Calculated properties

r²SCAN gives Au_Rh in RhPt3 in I4/mmm, No. 139 (1 in every 8 substituted) an energy of substitution of 0.5 eV.
PBEsol gives neutral H_i in TiIrGe in Pnma, No. 62 (24-atom supercell, referenced to the pure elements) a defect formation energy of 0.1 eV.